* C11H8ClN5O7 (P-1, no. 2): r²SCAN+rVV10 C 2p PDOS per atom integrated over occupied states 2.5, mean energy of the filled carbon 2p states measured from the valence band edge -5.46 eV, H 1s PDOS per atom integrated over occupied states 0.6, mean energy of the filled hydrogen 1s states measured from the valence band edge -6.78 eV, O 2p PDOS per atom integrated over occupied states 4.4, mean energy of the filled oxygen 2p states measured from the valence band edge -3.90 eV
* AuBaSb2 (Cmcm, no. 63): r²SCAN+rVV10 Sb 5p PDOS per atom integrated over occupied states 3.9, DOS-weighted average of E − EF over occupied Sb 5p states -2.98 eV
* InNi4Ca2Si3 (P-4m2, no. 115): r²SCAN Si 3p PDOS per atom integrated over occupied states 3.3, DOS-weighted average of E − EF over occupied Si 3p states -3.32 eV
* TlKB2Cl8 (R-3, no. 148): r²SCAN+rVV10 Cl 3p PDOS per atom integrated over occupied states 5.3, mean energy of the filled chlorine 3p states measured from the valence band edge -1.67 eV
* TlLaZnSe3 (Cmcm): r²SCAN+rVV10 Zn 3d PDOS per atom integrated over occupied states 10, mean energy of the filled zinc 3d states measured from the valence band edge -6.59 eV, Se 4p PDOS per atom integrated over occupied states 4.8, mean energy of the filled selenium 4p states measured from the valence band edge -1.86 eV
* Ba4CaMg5 (P4/mmm): r²SCAN Ba 5p PDOS per atom integrated over occupied states 6.0, DOS-weighted average of E − EF over occupied Ba 5p states -14.24 eV
* AgIrSc4 (F-43m, no. 216): r²SCAN Sc 3d PDOS per atom integrated over occupied states 1.8, DOS-weighted average of E − EF over occupied Sc 3d states -1.53 eV, Ir 5d PDOS per atom integrated over occupied states 8.2, DOS-weighted average of E − EF over occupied Ir 5d states -2.98 eV, Ag 4d PDOS per atom integrated over occupied states 9.7, DOS-weighted average of E − EF over occupied Ag 4d states -5.21 eV
* Sn3CeNa2Se6 (C2/m, no. 12): r²SCAN+rVV10 Se 4p PDOS per atom integrated over occupied states 4.6, mean energy of the filled selenium 4p states measured from the valence band edge -2.54 eV
* PdPbLi2Cl8 (P-1, no. 2): r²SCAN+rVV10 Pb 6s PDOS per atom integrated over occupied states 2.0, mean energy of the filled lead 6s states measured from the valence band edge -6.06 eV, Pb 6p PDOS per atom integrated over occupied states 1.2, Pd 4d PDOS per atom integrated over occupied states 8.3, mean energy of the filled palladium 4d states measured from the valence band edge -3.99 eV, Cl 3p PDOS per atom integrated over occupied states 5.4
* Bi25VO40 (C2): r²SCAN O 2p PDOS per atom integrated over occupied states 5.0, mean energy of the filled oxygen 2p states measured from the valence band edge -2.80 eV
* C14H10F6N6 (C2/c, no. 15): r²SCAN+rVV10 C 2p PDOS per atom integrated over occupied states 2.5, mean energy of the filled carbon 2p states measured from the valence band edge -5.03 eV, H 1s PDOS per atom integrated over occupied states 0.7, mean energy of the filled hydrogen 1s states measured from the valence band edge -5.01 eV, N 2p PDOS per atom integrated over occupied states 3.3, mean energy of the filled nitrogen 2p states measured from the valence band edge -4.22 eV
* YRhGe3 (P2/m): r²SCAN Y 4d PDOS per atom integrated over occupied states 2.0, DOS-weighted average of E − EF over occupied Y 4d states -2.52 eV, Rh 4d PDOS per atom integrated over occupied states 8.4, DOS-weighted average of E − EF over occupied Rh 4d states -3.06 eV, Ge 4s PDOS per atom integrated over occupied states 1.4, DOS-weighted average of E − EF over occupied Ge 4s states -8.95 eV
* NpLaCl6 (P-6, no. 174): r²SCAN+U Cl 3p PDOS per atom integrated over occupied states 5.4, mean energy of the filled chlorine 3p states measured from the valence band edge -2.95 eV
* Ag2In4Sn (Cm): r²SCAN Sn 5s PDOS per atom integrated over occupied states 1.5, DOS-weighted average of E − EF over occupied Sn 5s states -7.01 eV, Sn 5p PDOS per atom integrated over occupied states 2.5, DOS-weighted average of E − EF over occupied Sn 5p states -3.05 eV
* Np2K3O5F2 (Cmcm, no. 63): r²SCAN+U O 2p PDOS per atom integrated over occupied states 4.7, mean energy of the filled oxygen 2p states measured from the valence band edge -2.93 eV, F 2p PDOS per atom integrated over occupied states 5.6, mean energy of the filled fluorine 2p states measured from the valence band edge -4.64 eV
* ThCu2Tl2Se4 (C2/m, no. 12): r²SCAN+rVV10 Tl 6s PDOS per atom integrated over occupied states 1.9, mean energy of the filled thallium 6s states measured from the valence band edge -5.07 eV, Tl 6p PDOS per atom integrated over occupied states 0.9, Cu 3d PDOS per atom integrated over occupied states 9.8, mean energy of the filled copper 3d states measured from the valence band edge -2.04 eV, Th 6d PDOS per atom integrated over occupied states 2.4